Formula, Symmetry, Case, Method, Substitution energy [eV]
GeIr₂LaSn, P4/nmm, "In on the Ge site (In(Ge)), 1 in 8", GAM, 1.0